DFT results

3C-silicon carbide in F-43m, No. 216, carbon-site nickel, neutral charge state
functional: HSE06
remark: from a small supercell, whose images affect the defect strongly
on-site spring constant k_min of nickel in the most compliant direction: 11.9 eV/Å²
intermediate principal on-site spring constant k_mid of nickel: 17.5 eV/Å²
largest eigenvalue of the on-site force-constant matrix of Ni: 32.1 eV/Å²